Task: estimate the r2SCAN ΔSCF result for the complex formed by the H interstitial and a Ge substitutional in diamond cubic Si (charge -1, atom: Si with 1 H at 1.64 Å, 3 Si at 2.34 Å and 1 Ge at 2.58 Å, 1.6 Å from the defect) (remark: such values missed their lab check; one k-point can split like atoms by about 0.3 eV; the frozen core may make Si's shifts 10 to 20% too large).
Answer: Si 2p initial-state CLS vs. defect-free bulk -0.46 eV and final-state relaxation contribution to the Si 2p BE shift from the perfect-lattice value 0.00 eV